First-principles data

| crystal | space group | system | theory | result |
|---|---|---|---|---|
| SnSi5C3Ge3 | P3m1 | - | PET-MAD-S 1.6 (machine-learned potential) | lowest optical-branch frequency at the BZ center (negative for an imaginary mode) -33.22 1/cm |
| ScInN2 | R-3m | (10-10) in-plane biaxial strain of +2% | PBEsol | lowest optical-branch frequency at the BZ center (negative for an imaginary mode) 115.7 1/cm |
| BaHfMoO6 | F-43m | - | PET-MAD-S 1.6 (machine-learned potential) | lowest optical-branch frequency at the BZ center (negative for an imaginary mode) 76.70 1/cm |
| Be3HgS2Se2 | R3m | - | PET-OMat-S (machine-learned potential) | lowest optical-branch frequency at the BZ center (negative for an imaginary mode) 27.11 1/cm |
| cubic lithium bismuthide | - | (001) in-plane biaxial strain of -1.2% | PBEsol | lowest optical-branch frequency at the BZ center (negative for an imaginary mode) 162.2 1/cm |
| LaLuO3 (lanthanum lutetium oxide) | P3m1 | (0001) in-plane biaxial strain of +1.2% | PBE | lowest optical-branch frequency at the BZ center (negative for an imaginary mode) 93.38 1/cm |
| GeSi3C3Sn | Pm | - | PET-OMat-S (machine-learned potential) | lowest optical-branch frequency at the BZ center (negative for an imaginary mode) 96.75 1/cm |
| antiperovskite Cr3GaN | - | (001) in-plane biaxial strain of -3.6% | r2SCAN | lowest optical-branch frequency at the BZ center (negative for an imaginary mode) -91.39 1/cm |
| In2GaAs3 | Imm2 | - | vdW-DF2 | lowest optical-branch frequency at the BZ center (negative for an imaginary mode) 48.93 1/cm |
| Li2BiNbO6 | R-3 | - | MACE-MPA-0 (machine-learned potential) | lowest optical-branch frequency at the BZ center (negative for an imaginary mode) 118.5 1/cm |
| Cu3TeS3Cl | R3m | - | PBEsol | lowest optical-branch frequency at the BZ center (negative for an imaginary mode) 55.16 1/cm |
| Al2AsSb | R3m | +6.75% [1-100]/[0001] shear strain | PET-OMAD-S (machine-learned potential) | lowest optical-branch frequency at the BZ center (negative for an imaginary mode) 54.64 1/cm |
| MgCdZnO3 | P3m1 | +1% biaxial strain in the (0001) plane | MACE-MPA-0 (machine-learned potential) | lowest optical-branch frequency at the BZ center (negative for an imaginary mode) 33.54 1/cm |
| CdZnSSe | P3m1 | (0001) in-plane biaxial strain of +2.4% | Stillinger-Weber (force field) | lowest optical-branch frequency at the BZ center (negative for an imaginary mode) 88.46 1/cm |
| InAl3Sb2As2 | C2 | - | PET-OMAD-S+D3(BJ) (machine-learned potential) | lowest optical-branch frequency at the BZ center (negative for an imaginary mode) 53.54 1/cm |
| YScInN3 | P3m1 | - | PBEsol | lowest optical-branch frequency at the BZ center (negative for an imaginary mode) 104.7 1/cm; direction-averaged optical dielectric constant 9.399; static refractive index n(0) averaged over directions 3.066 |
| Pd5CoSi2Ge | Amm2 | - | PET-OMat-S (machine-learned potential) | lowest optical-branch frequency at the BZ center (negative for an imaginary mode) 65.33 1/cm |
| FeAsI | Pmn2_1 | - | PBEsol | lowest optical-branch frequency at the BZ center (negative for an imaginary mode) 115.5 1/cm |
| HfTiN2 | Pmmn | (001) in-plane biaxial strain of -2% | PET-MAD-S 1.6 (machine-learned potential) | lowest optical-branch frequency at the BZ center (negative for an imaginary mode) 113.5 1/cm |
| antiperovskite Sr3NP | Pm-3m | - | PBEsol | lowest optical-branch frequency at the BZ center (negative for an imaginary mode) 42.22 1/cm |
| Ge3Si | P-3m1 | [0001] axis strained uniaxially by +0.8% | GFN1-xTB (tight binding) | lowest optical-branch frequency at the BZ center (negative for an imaginary mode) 47.01 1/cm |
| Ge2Si | C2/m | +1% equibiaxial strain in (001), other strain components zero | PBEsol | lowest optical-branch frequency at the BZ center (negative for an imaginary mode) 83.98 1/cm |
| HfZrNb2O8 | Pm | - | MACE-MPA-0 (machine-learned potential) | lowest optical-branch frequency at the BZ center (negative for an imaginary mode) 79.38 1/cm |
| HfZrMo4N6 | P3m1 | - | PET-OMat-S (machine-learned potential) | lowest optical-branch frequency at the BZ center (negative for an imaginary mode) 81.55 1/cm |